DFT results

## a-Al2O3 with a surface OH coverage of 7.2 per nm², reaction SiHCl3 → SiHCl2* + Cl* (with one of the surface's OH pulled off it and onto the Si, so that the unit has no bond to the surface), surface cell area 1.11 nm²
optB88-vdW//r2SCAN+rVV10 results
remark: not checked against measurements; a product has no bond to the surface, and might desorb; one patch of a glass that a learned potential made; other bonds change too; the slab has a lower form
adsorbed-product state energy with respect to the isolated reactants: -1.06 eV

## a-HfO2 with a surface OH coverage of 6.7 per nm², tetrakis(dimethylamido)hafnium adsorbed on a full inhibitor layer of 1-hexyne (bound by BuCCH + OH* → C6H9* + H2O; 5.0 per nm²), surface cell area 1.19 nm²
ωB97M-V//r2SCAN+rVV10 results
remark: not checked against measurements; one patch of a glass that a learned potential made
adsorption energy of the intact molecule, negative when bound: -0.88 eV

## OH-terminated wz-CoO(0001), 5.7 bridge-bonded OH per nm², a model for cobalt's native oxide, HfCl4 adsorbed on a full inhibitor layer of 3-hexyne (bound by hexyne + H* → C6H11*; 2.8 per nm²), cell footprint 1.40 nm², gas pressure set to 10 Pa
transition-state theory on HSE06-D3(BJ)//r2SCAN+rVV10 results
remark: not checked against measurements; with estimated vibrations
log10 θeq of the intact molecule at 250 °C, neglecting reactions: -9.2

## clean TiN(100), full inhibitor layer of acetone (bound by acetone → C3H5O* + ½ H2), 1.78 nm² periodic slab, molecular surface concentration 3.4 nm⁻²
r2SCAN+rVV10 results
remark: this method missed its lab check on layers' densities and losses
average reaction energy per molecule: -1.39 eV

## pristine Ru(0001), bis(ethylcyclopentadienyl)ruthenium adsorbed on a full inhibitor layer of pinacolborane (bound by HBpin → BC6H12O2* + ½ H2; 2.5 per nm²), less one molecule per cell,, surface cell area 1.57 nm²
rev-vdW-DF2//r2SCAN+rVV10 results
remark: not checked against measurements
adsorption energy of the intact molecule, negative when bound: -0.24 eV

## bare Mo(110), reaction [C5H4N]* + MoF6 → F* + [C5H4N]MoF5* at a full inhibitor layer of pyridine (bound by pyridine → C5H4N* + ½ H2; 4.6 per nm²), 1.54 nm² cell
rev-vdW-DF2//r2SCAN+rVV10 results
remark: not checked against measurements; from a constrained structure, not a true saddle; the adsorbed precursor is ionized, so this holds only at about one per cell
barrier height measured from the adsorbed state: 1.79 eV

## hydroxylated wurtzite ZnO(0001), with 5.6 bridging OH per nm², reaction MoCl5 → MoCl4* + Cl* at a full inhibitor layer of (dimethylamino)trimethylsilane (bound by SiMe3(NMe2) + H* → SiC3H9* + C2H7N; 2.8 per nm²), 1.44 nm² cell
rev-vdW-DF2//r2SCAN+rVV10 results
remark: not checked against measurements; in the adsorbed product the ligand only bridges to the surface; the polar slab has an unscreened field
adsorbed-product state energy with respect to the isolated reactants: 0.00 eV

## pristine C54-TiSi2(001), MoO2Cl2 adsorbed on a full inhibitor layer of bis(dimethylamino)dimethylsilane (bound by SiMe2(NMe2)2 → SiC4H12N* + C2H6N*; 1.3 per nm²), less one molecule per cell,, cell footprint 1.57 nm², gas pressure set to 10 Pa
transition-state theory on rev-vdW-DF2//r2SCAN+rVV10 results
remark: not checked against measurements; its electronic state is in doubt; the slab has a lower form; with estimated vibrations
log10 θeq of the intact molecule at 400 °C, neglecting reactions: 0.0

## clean c-TaN(100), distorted, reaction Hf(NMe2)4 → Hf(NMe2)3* + NMe2* (Hf(NMe2)4 = tetrakis(dimethylamido)hafnium), surface cell area 1.54 nm²
RPBE//r2SCAN+rVV10 results
remark: r2SCAN+rVV10 missed its lab check on barriers; a structure isn't fully relaxed; its electronic state is in doubt; the ideal slab's distortion is peculiar to this cell
transition-state energy referenced to the reactants at infinite separation: 0.49 eV

## pristine W(110), reaction C8H17S* + H2O → OctSH + OH* at a full inhibitor layer of 1-octanethiol (bound by OctSH → C8H17S* + ½ H2; 6.1 per nm²), surface cell area 1.48 nm²
optB88-vdW//r2SCAN+rVV10 results
remark: r2SCAN+rVV10 missed its lab check on layers' densities and losses
adsorbed-product state energy with respect to the isolated reactants: 0.82 eV
ΔE, separated reactants → separated products: 2.66 eV
E(separated products) − E(separated reactants), with the surface annealed: 2.37 eV
product desorption energy: 1.84 eV

## amorphous MoO3 with 4.1 OH per nm² (a model of molybdenum's native oxide), carrying the product of Mo(MeCp)(CO)2(NO) → Mo(MeCp)(CO)(NO)* + CO, reaction Mo(MeCp)(CO)(NO)* + H2 → MoH(MeCp)(CO)(NO)* + H* (with that H on an atom that held the fragment, with further changes of bonds), cell footprint 1.46 nm², gas pressure set to 10 Pa
transition-state theory on HSE06-D3(BJ)//r2SCAN+rVV10 results
remark: not checked against measurements; a spin crossing wasn't calculated; its electronic state is in doubt; one patch of a glass that a learned potential made; other bonds change too; the precursor's own reaction is doubtful
base-10 logarithm of the reverse rate coefficient in s⁻¹ at 250 °C: -2.7

## pristine Cu(111), reaction Hf(NMe2)4 → C8H23HfN4* + H* (by C-H scission; Hf(NMe2)4 = tetrakis(dimethylamido)hafnium) at a full inhibitor layer of octylphosphonic acid (bound by OctPO3H2 → PC8H18O3* + ½ H2; 5.4 per nm²), surface cell area 1.48 nm²
rev-vdW-DF2//r2SCAN+rVV10 results
remark: not checked against measurements; a structure isn't fully relaxed; a surface atom is drawn up, over an unknown barrier; from a constrained structure, not a true saddle; its electronic state is in doubt; the inhibitors move aside, over an unknown barrier
transition-state energy referenced to the reactants at infinite separation: 4.66 eV
barrier height measured from the adsorbed state: 5.13 eV

## alpha-cristobalite SiO2(101) with 4.9 surface hydroxyls per nm² present as single silanols, reaction O-H* + Ru(tmm)(CO)3 → O-Ru(CO)3(tmm·H)* (Ru(tmm)(CO)3 = tricarbonyl(trimethylenemethane)ruthenium) at a full inhibitor layer of (dimethylamino)trimethylsilane (bound by SiMe3(NMe2) + H* → SiC3H9* + C2H7N; 2.5 per nm²), surface cell area 1.63 nm²
r2SCAN+rVV10 results
remark: not checked against measurements
adsorbed-product state energy with respect to the isolated reactants: 0.80 eV

## pristine Co(0001), reaction [C4H9O3P]H* + MoCl5 → [C4H9O3P]MoCl4* + HCl at a full inhibitor layer of butylphosphonic acid (bound by BuPO3H2 → PC4H10O3* + ½ H2; 5.4 per nm²), less one molecule per cell,, surface cell area 1.47 nm²
r2SCAN+rVV10 results
d(H–Cl) of the reacting pair at the TS: 1.37 Å
d(Mo–O) of the reacting pair at the TS: 2.12 Å
d(O–H) of the reacting pair at the TS: 1.57 Å
d(Mo–Cl) of the reacting pair at the TS: 2.55 Å

## NH2/NH-terminated amorphous Si3N4 (4.3 NH2/nm², 4.3 NH/nm²), reaction [C9H21NO3Si]H* + Hf(NMe2)4 → [C9H21NO3Si]Hf(NMe2)3* + HNMe2 (Hf(NMe2)4 = tetrakis(dimethylamido)hafnium) at a full inhibitor layer of (3-aminopropyl)triethoxysilane (bound by APTES → SiC9H22NO3* + H*; 1.7 per nm²), surface cell area 1.16 nm²
optB88-vdW//r2SCAN+rVV10 results
remark: not checked against measurements; its edge-sharing tetrahedra may be unusually reactive; one patch of a glass that a learned potential made; the reference layer relaxed to a lower form; the slab has a lower form
adsorbed-product state energy with respect to the isolated reactants: -0.65 eV

## NH2- and H-passivated Si(100)-(2×1) with one of each on every dimer and the NH2 groups lined up on a single side of the row, reaction Si-H* + RuO4 → Si-(RuO4·H)*, cell footprint 1.18 nm², gas pressure set to 10 Pa
transition-state theory on rev-vdW-DF2//r2SCAN+rVV10 results
remark: this method missed its lab check on sticking probabilities; a lower path may exist; a lower, reacted state exists; an electron probably moves on adsorption
log10 of the site-normalised net rate (s⁻¹) at 150 °C, parallel reactions not considered: 4.3
log10 of the site-normalised net rate (s⁻¹) at 250 °C, parallel reactions not considered: 4.3
log10 of the site-normalised net rate (s⁻¹) at 350 °C, parallel reactions not considered: 4.2
log10 of the site-normalised net rate (s⁻¹) at 450 °C, parallel reactions not considered: 4.1

## Cu2O(100) with 5.6 bridging OH per nm² (a model of copper's native oxide), carrying the product of Ru(C6H6)(chd) → C12H13Ru* + H* (by C-H scission, and then H2O leaves to the gas, taking the surface's OH with it), reaction Ru(chd)(C6H5)* + H2 → RuH(C6H5)(chd·H)*, 1.43 nm² cell
optB88-vdW//r2SCAN+rVV10 results
remark: not checked against measurements; the precursor's own reaction is doubtful
reaction energy from the separated reactants to the adsorbed products, with the surface annealed: -0.30 eV

## a-TiO2 (4.1 OH nm⁻²) holding the O-Ru(C5H5)(CO)2* left by the reaction of dicarbonyl(cyclopentadienyl)ethylruthenium with O-H*, which releases C2H6, reaction Ru(C5H5)(CO)2* + H2 → RuH(C5H5)(CO)2* + H* (with that H on an atom that held the fragment), surface cell area 1.46 nm²
rev-vdW-DF2//r2SCAN+rVV10 results
remark: not checked against measurements; a product has no bond to the surface, and might desorb; one patch of a glass that a learned potential made; other bonds change too
adsorbed-product state energy with respect to the isolated reactants: -0.50 eV

## hydroxylated monoclinic ZrO2(-111), with 4.5 bridging OH per nm², bis(acetylacetonato)dicarbonylruthenium adsorbed, 1.33 nm² cell
HSE06-D3(BJ)//r2SCAN+rVV10 results
remark: not checked against measurements; crowded by its periodic images; includes a rearrangement of the surface; the adsorbed molecule has a nearly broken bond
adsorption energy of the intact molecule, negative when bound: -2.32 eV